Computed values

Crystal; Space group; Functional; Result
Cu3Si; I4/mmm; r²SCAN; "electrons per atom (filled shells, Cu 3d) 9.7; band centre from the Fermi level (filled shells, Cu 3d) -3.78 eV; electrons per atom (filled shells, Si 3p) 3.4; band centre from the Fermi level (filled shells, Si 3p) -4.56 eV"
AuTeSe4; C2/m; r²SCAN+rVV10; "reflectance (450 nm) 56 %; reflectance (550 nm) 52 %; reflectance (633 nm) 47 %; reflectance (650 nm) 47 %"
Ca2MgAu3; P-3m1; r²SCAN; "interband ε2 (3 eV) 3.6; interband ε2 (5 eV) 4.3"
Mg2Si5N8; Cc; r²SCAN; "mean Bader charge (Mg) 1.72 e; mean Bader charge (Si) 3.19 e; mean Bader charge (N) -2.43 e"
Sr3AlN3; P6_3/m; r²SCAN + SOC; r2SCAN gap with the coupling 0.82 eV
ZrIn2Al; P4/mmm; r²SCAN; "electrons per atom (filled shells, Al 3p) 2.0; band centre from the Fermi level (filled shells, Al 3p) -3.80 eV"
Ca3LaP2N; Immm; r²SCAN; "electron mass (along a) 0.19 m_e; electron mass (along b) 0.73 m_e; electron mass (along c) 0.79 m_e"
Pd3BiP; Imma; r²SCAN; "unscreened plasma energy of free electrons 4.34 eV; least unscreened plasma energy over polarisations 4.09 eV; lowest plasmon 12.75 eV; sunlight absorbed by an opaque piece 43 %; daylight through a 10 nm film 21 %; width of hyperbolic range 0.00 eV"